First-principles data

Formula & Case & Functional & Remark & log10 of net reaction events per site per second at 150 °C, disregarding competing reactions & log10 of net reaction events per site per second at 250 °C, disregarding competing reactions & log10 of net reaction events per site per second at 350 °C, disregarding competing reactions & log10 of net reaction events per site per second at 450 °C, disregarding competing reactions \\
\hline
amorphous SiO2 with 4.1 OH per nm², carrying the product of O-H* + MoOF4 → O-MoOF3* + HF & reaction MoOF3* + H2 → MoHOF2* + HF, 1.45 nm² cell, gas at 10 Pa & transition-state theory on optB88-vdW//r2SCAN+rVV10 & not checked against measurements; one patch of a glass that a learned potential made; the slab has a lower form & -18.2 & -14.3 & -11.6 & -9.7 \\